Simulation summary

When PdGe2 [Fm-3m] is calculated with r2SCAN, the Im ε_inter at ħω = 0.5 eV is 38, the Im ε_inter at ħω = 0.75 eV is 36, the Im ε_inter at ħω = 1 eV is 29, the Im ε_inter at ħω = 1.25 eV is 21, the Im ε_inter at ħω = 1.5 eV is 21 and the Im ε_inter at ħω = 2 eV is 23. When Ta3Nb3Rh2 [Pmm2] is calculated with r2SCAN, the reflectance at 450 nm is 66 %, the reflectance at 550 nm is 66 %, the reflectance at 633 nm is 65 % and the reflectance at 650 nm is 66 %. We ran r2SCAN on PdAg2Zn3 [P4/mmm] and found that its average Pd Bader charge is -0.54 e, its average Ag Bader charge is -0.28 e and its average Zn Bader charge is 0.37 e. We ran r²SCAN+rVV10 on NbHBr6 [P-1] and found that its calculated band gap is 1.51 eV. We ran r²SCAN+rVV10 on MnPd2O6 [P-31m] and found that its VB effective density of states at room temperature is 3.8e+20 cm^-3, its energy separation to the next valence band of the same spin is 0.53 eV and its energy distance to the opposite-spin VBM is 0.45 eV. When YAu4In [Cmmm] is calculated with r2SCAN, the Im ε_inter at ħω = 0.5 eV is 47, the Im ε_inter at ħω = 0.75 eV is 47, the Im ε_inter at ħω = 1 eV is 44, the Im ε_inter at ħω = 1.25 eV is 34, the Im ε_inter at ħω = 1.5 eV is 27 and the Im ε_inter at ħω = 2 eV is 20. We ran r2SCAN on V2AuAl [I4/mmm] and found that its shear elastic modulus is 55.1 GPa, its E-modulus is 146 GPa, its Poisson's ratio ν is 0.33, its density is 9.10 g/cc, its bulk modulus B is 142 GPa and its universal elastic anisotropy index is 13. When half-Heusler TiNiSn is calculated with GW (G0W0@r²SCAN), the quasiparticle renormalization factor Z at the VBM is 0.70 and the quasiparticle renormalization factor Z at the CBM is 0.69. When HoVB4 [Pbam] is calculated with r2SCAN, the shear elastic modulus is 208 GPa, the E-modulus is 475 GPa, the Poisson's ratio ν is 0.14, the density is 7.26 g/cc, the bulk modulus B is 218 GPa and the universal elastic anisotropy index is 0.16. We ran r2SCAN on ScMg2Rh [I4/mmm] and found that its reflectance at 450 nm is 49 %, its reflectance at 550 nm is 53 %, its reflectance at 633 nm is 61 % and its reflectance at 650 nm is 62 %. We ran r²SCAN+rVV10 on SrAgSbSe3 [P21/m] and found that its volume is 26.2 Å^3/atom. We ran r2SCAN on Mg10Ag3Ga3 [P-62m] and found that its optical absorption per unit volume of a small spherical particle in water between 400 and 700 nm is 8.2 μm²/μm³ and its optical absorption per unit volume of a small spherical particle in water between 700 and 1350 nm is 2.1 μm²/μm³. We ran r2SCAN on Ca5Ga4Al [P4/mmm] and found that its bare intraband plasma frequency ħω_p is 6.28 eV, its lowest principal unscreened plasma frequency is 6.05 eV, its lowest plasmon excitation energy is 11.39 eV, its −ε′/ε″ (633 nm) is 0.78, its fraction of incident sunlight absorbed by an opaque specimen is 32 % and its visible light transmission (VLT) through a 10 nm film is 38 %. When K2CoCl4 [P21/m] is calculated with r²SCAN+U+rVV10, the energy separation to the next valence band of the same spin is 0.00 eV. When Y2CoPtSi4 [Amm2] is calculated with r2SCAN, the Drude plasma energy ħΩ_p is 4.62 eV, the Fermi-surface rms average of v_F is 5.66 ×10⁵ m/s, the resistivity–mean free path product (ρλ) is 14.2 ×10⁻¹⁶ Ω m², the plasma frequency along the direction where it is lowest is 2.66 eV, the plasma frequency along the direction where it is highest is 5.50 eV and the best-axis ρλ is 9.90 ×10⁻¹⁶ Ω m². We ran r2SCAN on Nd2Co3Al9 [Cmcm] and found that its E_form is -0.49 eV atom⁻¹.